AlB2N3 in Cm, no. 8, under 10 GPa by DFT-HSE06 -> calculated smallest direct gap 4.565 eV